{"compound": "ordered ZnS0.5Se0.25Te0.25", "space_group": "Pmm2", "system": "under biaxial strain of -3% in the (010) plane, other dimensions fixed", "method": "DFT-PBEsol", "remark": "doubtful", "hole mass (harmonic mean over directions) [m_e]": 0.285}
{"compound": "PbZnSeTe", "space_group": "P3m1", "method": "DFT-PBE", "hole mass (harmonic mean over directions) [m_e]": 0.495}
{"compound": "ordered Cd0.5Zn0.5S", "space_group": "P3m1", "system": "(10-10) plane strained biaxially by +2%", "method": "DFT-PBEsol", "hole mass (harmonic mean over directions) [m_e]": 0.422, "energy relative to the unstrained cell [meV/atom]": 5.489, "mean in-plane stress, positive in tension [GPa]": 2.132}
{"compound": "ordered Ge0.25Si0.75O2", "space_group": "C2/m", "system": "(100) plane strained biaxially by +1%", "method": "PBE+D3(BJ)", "hole mass (harmonic mean over directions) [m_e]": 1.292}
{"compound": "ordered Sn0.5Ge0.25Si0.25O2", "space_group": "Pmmm", "method": "mBJ", "hole mass (harmonic mean over directions) [m_e]": 2.119}
{"compound": "ordered Sn0.25Ge0.25Si0.5O2", "space_group": "Immm", "system": "uniaxially strained by +2% along [100]", "method": "DFT-PBEsol", "hole mass (harmonic mean over directions) [m_e]": 1.302, "energy relative to the unstrained cell [meV/atom]": 4.639, "uniaxial stress, positive in tension [GPa]": 8.100}
{"compound": "half-Heusler ScPdSb", "space_group": "F-43m", "method": "DFT-PBE", "remark": "doubtful: the gap is so narrow that the bands may be inverted", "hole mass (harmonic mean over directions) [m_e]": 0.294}
{"compound": "Ge3Si11", "space_group": "Imm2", "system": "uniaxially strained by +1.5% along [100]", "method": "GFN1-xTB (tight binding)", "hole mass (harmonic mean over directions) [m_e]": 0.282, "energy relative to the unstrained cell [meV/atom]": 1.769, "uniaxial stress, positive in tension [GPa]": 1.667}
{"compound": "LiCl", "space_group": "Fm-3m", "system": "at 3 GPa", "method": "rev-vdW-DF2", "hole mass (harmonic mean over directions) [m_e]": 1.236}
{"compound": "In2PBr", "space_group": "P-6m2", "method": "DFT (LDA)", "hole mass (harmonic mean over directions) [m_e]": 0.983}
{"compound": "Pb2BiTaO6", "space_group": "R-3", "method": "DFT-r2SCAN", "hole mass (harmonic mean over directions) [m_e]": 0.497}
{"compound": "ordered SrHf0.5Ti0.5O3", "space_group": "I4/m", "method": "DFT-PBE", "remark": "doubtful", "hole mass (harmonic mean over directions) [m_e]": 1.912}
{"compound": "α-lithium aluminum hexahydride", "system": "+3% strain along [0001], no Poisson relaxation", "method": "DFT-PBEsol", "hole mass (harmonic mean over directions) [m_e]": 0.942, "energy relative to the unstrained cell [meV/atom]": 1.136, "uniaxial stress, positive in tension [GPa]": 1.827}
{"compound": "AlGe2TaO6", "space_group": "Fm-3m", "method": "DFT-PBE", "remark": "doubtful", "hole mass (harmonic mean over directions) [m_e]": 1.458}
{"compound": "delafossite AgTaN2", "space_group": "R-3m", "system": "+1% biaxial strain in the (11-20) plane", "method": "DFT-PBE", "hole mass (harmonic mean over directions) [m_e]": 0.338, "energy relative to the unstrained cell [meV/atom]": 3.246, "mean in-plane stress, positive in tension [GPa]": 3.890}
{"compound": "LiC", "space_group": "Immm", "system": "(010) plane strained biaxially by +2%", "method": "DFT-PBEsol", "hole mass (harmonic mean over directions) [m_e]": 1.770, "energy relative to the unstrained cell [meV/atom]": 2.265, "mean in-plane stress, positive in tension [GPa]": 1.791}
{"compound": "ordered Cd0.6Hg0.4S0.8Se0.2", "space_group": "R3m", "method": "DFT-r2SCAN", "hole mass (harmonic mean over directions) [m_e]": 0.159}
{"compound": "CdZn7Te8", "space_group": "R3m", "system": "+1% biaxial strain in the (0001) plane", "method": "PBE+D4", "hole mass (harmonic mean over directions) [m_e]": 0.265}
{"compound": "TaSbO5", "space_group": "Pm", "method": "DFT-PBEsol", "hole mass (harmonic mean over directions) [m_e]": 1.973, "shear modulus (Hill average) [GPa]": 68.09, "Young's modulus (Hill average) [GPa]": 181.5, "Poisson's ratio (Hill average)": 0.333, "longitudinal speed of sound in a polycrystal [km/s]": 6.414}
{"compound": "ordered InTe0.5Se0.25S0.25", "space_group": "Pm", "method": "SCAN", "hole mass (harmonic mean over directions) [m_e]": 0.159}
{"compound": "Ga3AlP4", "space_group": "Cm", "system": "-1.5% biaxial strain in the (001) plane", "method": "MS2", "hole mass (harmonic mean over directions) [m_e]": 0.322}
{"compound": "Ca3SbPO8", "space_group": "R3m", "method": "DFT-PBEsol", "remark": "doubtful", "hole mass (harmonic mean over directions) [m_e]": 3.155}
{"compound": "ordered Na0.5Li0.5I3O8", "space_group": "P-4", "system": "P = 10 GPa", "method": "DFT-PBE", "remark": "doubtful", "hole mass (harmonic mean over directions) [m_e]": 1.539}
{"compound": "ordered InCl0.5I0.5", "space_group": "Amm2", "method": "DFT (LDA)", "hole mass (harmonic mean over directions) [m_e]": 0.319}
{"compound": "anosovite-type tantalum(V) nitride", "system": "(001) plane strained biaxially by +1.6%", "method": "DFT-PBEsol", "remark": "doubtful", "hole mass (harmonic mean over directions) [m_e]": 0.470}
{"compound": "YGa2N3", "space_group": "P-3m1", "method": "DFT (LDA)", "hole mass (harmonic mean over directions) [m_e]": 0.704}
{"compound": "MgGeN2", "space_group": "P3m1", "method": "DFT (LDA)", "remark": "doubtful", "hole mass (harmonic mean over directions) [m_e]": 0.503}
{"compound": "Ba2SnTiO6", "space_group": "P4/mmm", "system": "shear strain of +4.5% between the [100] and [001] directions", "method": "optB88-vdW", "hole mass (harmonic mean over directions) [m_e]": 1.144}
{"compound": "Li2CdSnS4", "space_group": "Pmn21", "system": "+1.5% biaxial strain in the (010) plane", "method": "DFT-PBE", "hole mass (harmonic mean over directions) [m_e]": 0.698, "energy relative to the unstrained cell [meV/atom]": 2.052, "mean in-plane stress, positive in tension [GPa]": 1.016}
{"compound": "ordered Hg0.5Zn0.5S0.875Se0.125", "space_group": "P3m1", "method": "r2SCAN+D3(BJ)", "hole mass (harmonic mean over directions) [m_e]": 0.328}
{"compound": "SnO2 (tin dioxide)", "space_group": "P6322", "method": "DFT-PBE", "remark": "doubtful", "hole mass (harmonic mean over directions) [m_e]": 4.243}
{"compound": "ZrSi5N8", "space_group": "I-4", "system": "(001) plane strained biaxially by +0.75%", "method": "GFN1-xTB (tight binding)", "remark": "doubtful", "hole mass (harmonic mean over directions) [m_e]": 3.209}